Computed values

[r2SCAN] VAu3 [P4/nmm], (100) surface, 7.8 Å film: density of states within about 0.2 eV of the Fermi level = 0.534 states/eV per atom
[PBEsol] Zr2ZnIn, (100)-oriented film, ~11 Å thick ({110} of the parent tetragonal lattice), outermost In replaced by Cd: density of states within about 0.2 eV of the Fermi level = 1.135 states/eV per atom
[r2SCAN] FeB2 [P63/mmc], (10-10) surface, 9.6 Å film: density of states within about 0.2 eV of the Fermi level = 0.225 states/eV per atom, spin polarisation near the Fermi level = -8.40 %, largest spin moment on one atom = 2.135 μB
[N12] MnFe2Al3 [#123]: density of states within about 0.2 eV of the Fermi level = 1.001 states/eV per atom, spin polarisation near the Fermi level = -61.97 %, largest spin moment on one atom = 2.032 μB
[r2SCAN] YbAl2Ge2 [#164], (0001) facet, t_film = 6.7 Å (remark: 4f levels left out): density of states within about 0.2 eV of the Fermi level = 2.898 states/eV per atom
[r2SCAN] TaCuGe [Pnma], (001) surface, 7.4 Å film: density of states within about 0.2 eV of the Fermi level = 0.485 states/eV per atom
[r2SCAN] Ca3InGa, (001)-oriented film, ~8 Å thick ({110} of the parent tetragonal lattice), outermost Ca replaced by Li: density of states within about 0.2 eV of the Fermi level = 0.453 states/eV per atom
[PBEsol] Ag8In [I4/mmm], (001) surface, 6.2 Å film (remark: doubtful): density of states within about 0.2 eV of the Fermi level = 0.281 states/eV per atom